DFT results

InCuNiHf (space group F-43m) | BLYP | lowest optical phonon frequency at Γ (imaginary shown as negative) 114.5 cm-1